Calculated properties

| Crystal | Theory | Remark | Result |
|---|---|---|---|
| a single Co adatom on monolayer WSe2 under 3% of biaxial tension | PBEsol | the same calculation in r2SCAN+rVV10 missed its lab check on barriers; the adatom is metastable, as it's lower once it enters or rearranges the surface | E$_a$ for hopping along the fast-diffusion direction 0.946 eV |
| adsorbed Ni monomer on compressively strained Ru(0001) (3%, biaxial) | RPBE | not checked against measurements | E$_a$ for hopping along the fast-diffusion direction 0.179 eV |
| a single Fe adatom on bare InAs(110) | HSE06//r²SCAN+rVV10 | the same calculation in r2SCAN+rVV10 missed its lab check on barriers; the adatom is metastable, as it's lower once it enters or rearranges the surface; it may sink or react before it hops; it lies within the top layers, so is no ordinary adatom; functionals disagree on its spin | E$_a$ for hopping along the fast-diffusion direction 0.163 eV; adatom migration barrier for hopping in the second most favourable direction 0.776 eV |
| isolated Pd adatom on H-covered Si(111) (H bound 1:1 to the top-layer Si atoms) | r²SCAN+rVV10 | this method missed its lab check on barriers; the adatom is metastable, as it's lower once it enters or rearranges the surface; it lies within the top layers, so is no ordinary adatom; the saddle lies beneath the surface | E$_a$ for hopping along the fast-diffusion direction 0.171 eV |
| single Ti adatom on bare CoSi2(111), ending in a Si-Co-Si trilayer | RPBE | the same calculation in r2SCAN+rVV10 missed its lab check on barriers | E$_a$ for hopping along the fast-diffusion direction 1.612 eV |
| single W adatom on the Cu_0.75Pb_0.25 top layer of Cu(111) | RPBE | not checked against measurements; the adatom is metastable, as it's lower once it enters or rearranges the surface; functionals disagree on its spin; the added element's arrangement is assumed | E$_a$ for hopping along the fast-diffusion direction 0.773 eV; E$_a$ (exchange mechanism, adatom with surface atom) 0.888 eV |
| a single Ge adatom on monolayer WS2 | rev-vdW-DF2 | the same calculation in r2SCAN+rVV10 missed its lab check on barriers | E$_a$ for hopping along the fast-diffusion direction 0.337 eV |
| lone Si ad-atom on Re(0001) | PBEsol | the same calculation in r2SCAN+rVV10 missed its lab check on barriers | E$_a$ for hopping along the fast-diffusion direction 0.223 eV |
| lone Au ad-atom on Os(0001) | r²SCAN+rVV10 | this method missed its lab check on barriers | E$_a$ for hopping along the fast-diffusion direction 0.131 eV |
| single F adatom on uncoated MgO(100) | rev-vdW-DF2 | the same calculation in r2SCAN+rVV10 missed its lab check on barriers | E$_a$ for hopping along the fast-diffusion direction 0.014 eV |
| a single Pd adatom on monolayer 1T-ZrS2 | r²SCAN+rVV10 | this method missed its lab check on barriers | E$_a$ for hopping along the fast-diffusion direction 0.764 eV |
| lone W adatom on two epitaxial Nb monolayers strained to the in-plane lattice of the underlying Mo(110) | PBEsol | not checked against measurements; the added element's arrangement is assumed | E$_a$ for hopping along the fast-diffusion direction 0.409 eV |
| a single Fe adatom on Ir(111) | PBEsol | the same calculation in r2SCAN+rVV10 missed its lab check on barriers | E$_a$ for hopping along the fast-diffusion direction 0.279 eV |
| a single Cl adatom on Ni(100) | r²SCAN+rVV10 | this method missed its lab check on barriers | E$_a$ for hopping along the fast-diffusion direction 0.297 eV |
| adsorbed Al monomer on compressively strained W(110) (1.5%, biaxial) | PBEsol | not checked against measurements | E$_a$ for hopping along the fast-diffusion direction 0.539 eV |
| Al/anatase TiO$_2$(101) (single adatom, bare surface) | PBEsol | the same calculation in r2SCAN+rVV10 missed its lab check on barriers; the adatom is metastable, as it's lower once it enters or rearranges the surface; it lies within the top layers, so is no ordinary adatom | E$_a$ for hopping along the fast-diffusion direction 1.778 eV; adatom migration barrier for hopping in the second most favourable direction 2.383 eV |